Calculated properties

TASK on r2SCAN geometries run on cubic SrTiO3 (Pm-3m) with H on 1.23% of the O sites (6.2×10²⁰ cm⁻³), periodic array of neutral dopants, at the undoped r2SCAN lattice, no spin-orbit coupling (remark: the same calculation in HSE06 missed its lab check) finished: computed carrier-induced bandgap shift at matched electron density (undoped host, uniform neutralising background) = 0.059 eV, electron optical effective mass (undoped host, same electron concentration, jellium background) = 0.746 m_e, bare plasma energy of the jellium-doped host at the same electron density = 1.07 eV
TASK on r2SCAN geometries run on AlP (F-43m) at 6.25% Te occupancy of the P site (1.5×10²¹ Te atoms per cm³), neutral dopants on a regular lattice, r2SCAN cell of the dopant-free crystal, SOC off (remark: the same calculation in HSE06 missed its lab check) finished: computed carrier-induced bandgap shift at matched electron density (undoped host, uniform neutralising background) = -0.093 eV, electron optical effective mass (undoped host, same electron concentration, jellium background) = 0.427 m_e, bare plasma energy of the jellium-doped host at the same electron density = 2.22 eV
HSE06 on r2SCAN geometries run on N-site-doped InN (P63mc, [Te]/([Te]+[N]) = 6.25%, N_Te = 2.0×10²¹ cm⁻³), neutral dopants on a regular lattice, r2SCAN cell of the dopant-free crystal, SOC off (remark: this method missed its lab check) finished: computed carrier-induced bandgap shift at matched electron density (undoped host, uniform neutralising background) = -0.182 eV, absorption-edge upshift ΔE (undoped host + jellium, same electron concentration n) = 2.281 eV, electron optical effective mass (undoped host, same electron concentration, jellium background) = 0.514 m_e, bare plasma energy of the jellium-doped host at the same electron density = 2.32 eV
r2SCAN meta-GGA run on wurtzite CdSe (P63mc) with Al on 1.39% of the Cd sites (2.4×10²⁰ cm⁻³), periodic array of neutral dopants, at the undoped r2SCAN+rVV10 lattice, no spin-orbit coupling (remark: the same calculation in HSE06 missed its lab check) finished: computed carrier-induced bandgap shift at matched electron density (undoped host, uniform neutralising background) = -0.007 eV, absorption-edge upshift ΔE (undoped host + jellium, same electron concentration n) = 0.900 eV, electron optical effective mass (undoped host, same electron concentration, jellium background) = 0.260 m_e, bare plasma energy of the jellium-doped host at the same electron density = 1.14 eV
r2SCAN meta-GGA run on InGaZnO4 (R3m) doped with tin to 7.7×10²⁰ atoms/cm³ (6.25% of the zinc sites), ordered uncharged dopants in a crystal with separate gallium and zinc layers, r2SCAN-optimized lattice of the undoped material, spin-orbit effects ignored (remark: the same calculation in HSE06 missed its lab check) finished: computed carrier-induced bandgap shift at matched electron density (undoped host, uniform neutralising background) = 0.000 eV, absorption-edge upshift ΔE (undoped host + jellium, same electron concentration n) = 1.447 eV, electron optical effective mass (undoped host, same electron concentration, jellium background) = 0.497 m_e, bare plasma energy of the jellium-doped host at the same electron density = 2.06 eV
HSE06 on r2SCAN geometries run on lanthanum-doped R3m InGaZnO4 with a dopant concentration of 1.4×10²¹ cm⁻³ (11.1% of the zinc sites), ordered uncharged dopants in a crystal with separate gallium and zinc layers, r2SCAN-optimized lattice of the undoped material, spin-orbit effects ignored (remark: this method missed its lab check) finished: computed carrier-induced bandgap shift at matched electron density (undoped host, uniform neutralising background) = -0.130 eV, absorption-edge upshift ΔE (undoped host + jellium, same electron concentration n) = 1.257 eV, electron optical effective mass (undoped host, same electron concentration, jellium background) = 0.443 m_e, bare plasma energy of the jellium-doped host at the same electron density = 2.06 eV
r2SCAN meta-GGA run on heavily doped SiGe (F-43m) with 3.12% substitution of Ge by V ([V] = 7.3×10²⁰ cm⁻³), ordered alloy, periodic dopants in charge state q = 0, undoped lattice parameters from r2SCAN, w/o SOC (remark: the same calculation in HSE06 missed its lab check) finished: computed band gap change of the undoped host at the same hole concentration in a jellium background = 0.016 eV, hole optical effective mass (undoped host, same hole concentration, jellium background) = 0.318 m_e, unscreened plasmon energy of the undoped host at matched hole density in a homogeneous neutralizing background = 1.78 eV
TASK on r2SCAN geometries run on lanthanum-doped cubic SrTiO3 (space group Pm-3m), 6.25% Sr-site substitution, 1.0×10²¹ cm⁻³, neutral dopants on a regular lattice, r2SCAN cell of the dopant-free crystal, SOC off (remark: the same calculation in HSE06 missed its lab check; forms that distort the whole host were lower) finished: computed carrier-induced bandgap shift at matched electron density (undoped host, uniform neutralising background) = 0.101 eV, electron optical effective mass (undoped host, same electron concentration, jellium background) = 0.763 m_e, bare plasma energy of the jellium-doped host at the same electron density = 1.38 eV
LAK on r2SCAN geometries run on heavily doped GaP (F-43m) with 3.12% substitution of P by Se ([Se] = 7.7×10²⁰ cm⁻³), neutral dopants on a regular lattice, r2SCAN cell of the dopant-free crystal, SOC off (remark: the same calculation in HSE06 missed its lab check) finished: computed carrier-induced bandgap shift at matched electron density (undoped host, uniform neutralising background) = 0.000 eV
r2SCAN meta-GGA run on Te-substituted GaAlAs2 (P-4m2, 1.56% of As atoms replaced, dopant density 3.4×10²⁰ cm⁻³), ordered alloy, periodic dopants in charge state q = 0, undoped lattice parameters from r2SCAN, w/o SOC (remark: the same calculation in HSE06 missed its lab check) finished: computed carrier-induced bandgap shift at matched electron density (undoped host, uniform neutralising background) = -0.002 eV
TASK on r2SCAN geometries run on BAs (F-43m) at 3.12% Ge occupancy of the B site (1.1×10²¹ Ge atoms per cm³), neutral dopants on a regular lattice, r2SCAN cell of the dopant-free crystal, SOC off (remark: the same calculation in HSE06 missed its lab check) finished: computed carrier-induced bandgap shift at matched electron density (undoped host, uniform neutralising background) = -0.020 eV, electron optical effective mass (undoped host, same electron concentration, jellium background) = 0.347 m_e, bare plasma energy of the jellium-doped host at the same electron density = 2.13 eV
LAK on r2SCAN geometries run on ZnO:Ge (P6_3mc, N_Ge = 8.8×10²⁰ cm⁻³, substitutional on 2.08% of the Zn sublattice), neutral impurities periodically arranged on sites of 3m symmetry, undoped crystal's r2SCAN cell dimensions, no spin-orbit interaction (remark: the same calculation in HSE06 missed its lab check) finished: computed carrier-induced bandgap shift at matched electron density (undoped host, uniform neutralising background) = -0.015 eV, absorption-edge upshift ΔE (undoped host + jellium, same electron concentration n) = 1.605 eV, electron optical effective mass (undoped host, same electron concentration, jellium background) = 0.519 m_e, bare plasma energy of the jellium-doped host at the same electron density = 2.16 eV
LAK on r2SCAN geometries run on Si3Ge (P-4m2) with Ga on 1.56% of the Ge sites (1.9×10²⁰ cm⁻³), ordered alloy, periodic array of neutral dopants, at the undoped r2SCAN lattice, no spin-orbit coupling (remark: the same calculation in HSE06 missed its lab check) finished: computed band gap change of the undoped host at the same hole concentration in a jellium background = 0.004 eV, hole optical effective mass (undoped host, same hole concentration, jellium background) = 0.329 m_e, unscreened plasmon energy of the undoped host at matched hole density in a homogeneous neutralizing background = 0.889 eV
LAK on r2SCAN geometries run on Te-doped In2O3 (Ia-3, 9.5×10²⁰ cm⁻³, 3.12% of In sites substituted), ordered array of neutral impurities, 6 nearest-neighbor O, pure host's r2SCAN lattice, local symmetry 3, spin-orbit coupling neglected (remark: the same calculation in HSE06 missed its lab check; another form is close in energy, and other methods may prefer it) finished: computed carrier-induced bandgap shift at matched electron density (undoped host, uniform neutralising background) = -0.006 eV, absorption-edge upshift ΔE (undoped host + jellium, same electron concentration n) = 1.180 eV, electron optical effective mass (undoped host, same electron concentration, jellium background) = 0.392 m_e, bare plasma energy of the jellium-doped host at the same electron density = 1.83 eV
LAK on r2SCAN geometries run on BAs (F-43m) at 6.25% C occupancy of the As site (2.3×10²¹ C atoms per cm³), neutral dopants on a regular lattice, r2SCAN cell of the dopant-free crystal, SOC off (remark: the same calculation in HSE06 missed its lab check) finished: computed band gap change of the undoped host at the same hole concentration in a jellium background = 0.036 eV, hole optical effective mass (undoped host, same hole concentration, jellium background) = 0.389 m_e, unscreened plasmon energy of the undoped host at matched hole density in a homogeneous neutralizing background = 2.84 eV
HSE06 on r2SCAN geometries run on ZnSe (F-43m) at 6.25% As occupancy of the Se site (1.4×10²¹ As atoms per cm³), neutral dopants on a regular lattice, r2SCAN cell of the dopant-free crystal, SOC off (remark: this method missed its lab check) finished: computed band gap change of the undoped host at the same hole concentration in a jellium background = 0.000 eV, optical bandgap increase of the undoped host with as many holes in a homogeneous neutralizing background = 0.448 eV, hole optical effective mass (undoped host, same hole concentration, jellium background) = 0.691 m_e, unscreened plasmon energy of the undoped host at matched hole density in a homogeneous neutralizing background = 1.66 eV